Calculated properties

Q: What does HSE06 give for Lu₄Zr₃O₁₂ (P-1)?
A: The theoretical band gap is 5.83 eV.

Task: estimate the G₀W₀@r2SCAN, before the exciton result for cristobalite-like germanium(IV) selenide (I-42d).
Answer: theoretical G0W0 band gap without excitonic effects 2.77 eV

Task: estimate the HSE06 result for AgZn2AlSe4 (I-42m).
Answer: theoretical direct gap E_g^dir 2.16 eV, mass density 5.04 g/cm³ and energy relative to competing phases 9 meV per atom

Task: estimate the r2SCAN+rVV10 result for AuScS₂ (R-3m).
Answer: mass density 5.68 g/cm³, energy relative to competing phases 37 meV per atom and E_coh per atom 4.91 eV/atom

Q: What does isotropic Eliashberg theory in r2SCAN give for MgNbCoB₆ (Pmma) (spin-orbit: if heavy)?
A: The isotropic Eliashberg T_c (r2SCAN, SOC-corrected where applicable) is 0.3 K.

Task: estimate the Boltzmann equation in PET-MAD, on a structure that the potential relaxed and DFT didn't result for LiCaN (P2₁/c) (temperature: 300).
Answer: average lattice thermal conductivity at 300 K from the Boltzmann transport equation with a machine-learned potential 2.04 W/m·K, largest principal value of the lattice thermal conductivity tensor at 300 K (machine learning interatomic potential, phonon BTE) 2.39 W/m·K, Boltzmann-transport lattice thermal conductivity κ_l along the poorest-conducting direction at 300 K from a machine-learned force field 1.68 W/m·K, MLIP-based Boltzmann-transport lattice thermal conductivity anisotropy (highest/lowest direction) at 300 K 1.42, isotropic average of κ_l at 300 K in the absence of isotopic disorder (MLFF-based Boltzmann transport calculation) 2.05 W/m·K and mean relative phonon linewidth at 300 K (BTE, machine-learning potential) 3.69 %

Q: What does HSE06 give for K₃InSb₂ (Ibam) (temperature: 300)?
A: The c-axis κ_l at T = 300 K obtained by solving the BTE at the HSE06 level is 0.54 W/m·K.

Q: What does HSE06 give for NaNbSiO₅ (P2₁/c)?
A: The theoretical band gap is 5.02 eV.

Q: What does r2SCAN+U give for BaNiO₃ (barium nickel trioxide) (Pnma)?
A: The net magnetic moment μ is 0.00 μ_B/atom.

Q: What does r2SCAN give for Pd3Au4 (C2/m)?
A: The formation energy from the elements is -0.11 eV/atom.

Q: What does PBEsol, with HSE06's band energies give for WMoTe₂Se₂ (P-6m2) (carriers: holes)?
A: The mobility of holes along the most favourable axis, computed using full matrix elements is 42 cm²/(V s), the μ_h (basal plane) is 42 cm²/(V s), the hole mobility μ_h along the tetragonal, trigonal or hexagonal c axis is 7 cm²/(V s), the weighted hole mobility μ(m*_DOS/m_e)^(3/2) is 170 cm²/(V s), the hole transport lifetime τ_tr is 18 fs and the absolute value of the Seebeck coefficient S at p = 10¹⁸ cm⁻³ (p-type, same model) is 610 μV K⁻¹.

Task: estimate the Eliashberg theory (on r2SCAN's linear response, with PBEsol's spin-orbit correction) result for TaNb3C4 (Pm-3m) (spin-orbit: if heavy).
Answer: superconducting transition temperature from isotropic Eliashberg theory 15.2 K, T_c (anisotropic Eliashberg, r2SCAN, any SOC correction included) 15.4 K, λ_ep 0.99, logarithmic moment ω_log of the Eliashberg spectral function at the r2SCAN level, after any spin-orbit correction 23.6 meV, γ (r2SCAN, with SOC correction if any) 12.71 mJ/(mol K²) and clean-limit London penetration depth (r2SCAN, with any spin-orbit correction) 36 nm

Task: estimate the r2SCAN+rVV10 result for CdZnHf₂N₄ (R3m).
Answer: formation energy from the elements -1.11 eV/atom

Task: estimate the r2SCAN+U result for K2BaNiO3 (P4/mmm).
Answer: formation energy from the elements -1.70 eV/atom

Task: estimate the HSE06, on the structure from r2SCAN+rVV10 result for NaLi(N3)2 (Pnma).
Answer: high-frequency dielectric constant (HSE06) 2.39

Task: estimate the HSEsol, of the electrons alone, at long wavelengths result for Tl2Hg4AlCl9 (P1).
Answer: birefringence 0.211 and index of refraction 1.858

Q: What does r2SCAN+rVV10 give for InSn₄Sb₅ (R3m)?
A: The volume is 29.0 Å³ per atom.

Task: estimate the r2SCAN+rVV10, with independent particles result for BiInS₂ (P6₃/mcm) (gap: HSE06, wavelength: 200, period: 104, width: 31, height: 155).
Answer: film refractive index at 200 nm 1.96 and optical constant k of the film at 200 nm 1.65

Task: estimate the HSE06 result for Ag2ZnO2 (C2/c).
Answer: theoretical direct gap E_g^dir 1.38 eV

Task: estimate the PBEsol result for W2MoO7F2 (C2/m).
Answer: theoretical band gap 0.00 eV

Q: What does r2SCAN give for RuP (ruthenium monophosphide) (P-1)?
A: The bulk modulus K is 218 GPa.

Q: What does PBEsol give for a (103) slab of CaCo₂Si₂ (I4/mmm) (no spin)?
A: The surface energy per unit area is 1.69 J/m^2.

Q: What does Meep, on PBEsol give for Re2AgB3 (P-3m1) (gap: HSE06)?
A: The reticle-induced offset in best focus between two pitches is 6.0 nm and the image contrast of the mask's dense lines is 95.1 %.

Task: estimate the r2SCAN result for TbInF₄ (P3m1) (remark: 4f moments left out).
Answer: net magnetic moment μ 0.00 μ_B/atom